Calculated properties

Y6SeO12 (R-3), n-type carriers by HSE06 + spin-orbit coupling → highest power factor over relaxation time (300 K) 3.9 ×10¹⁰ W/(m K² s), highest power factor over relaxation time (600 K) 10 ×10¹⁰ W/(m K² s), highest power factor over relaxation time (900 K) 17 ×10¹⁰ W/(m K² s)
AgZn2GaSe4 (I-42m), holes by r2SCAN + spin-orbit coupling → highest power factor over relaxation time (with a coefficient of at least 100 microvolt per K, 300 K) 8.7 ×10¹⁰ W/(m K² s)
cubic YOF (F-43m), electrons by r2SCAN + spin-orbit coupling → highest power factor over relaxation time (300 K) 17 ×10¹⁰ W/(m K² s), highest power factor over relaxation time (600 K) 42 ×10¹⁰ W/(m K² s), highest power factor over relaxation time (900 K) 59 ×10¹⁰ W/(m K² s)
SrRh2Ga2 (Fddd), holes by HSE06 + spin-orbit coupling → highest power factor over relaxation time (300 K) 47 ×10¹⁰ W/(m K² s), highest power factor over relaxation time (600 K) 100 ×10¹⁰ W/(m K² s), highest power factor over relaxation time (900 K) 130 ×10¹⁰ W/(m K² s)